First-principles data

Formula	Symmetry	Theory	Computed least direct gap [eV]
K2NiO2	Immm, no. 71	r2SCAN+U	2.41
RhNbO4	I41md, no. 109	HSE06	2.52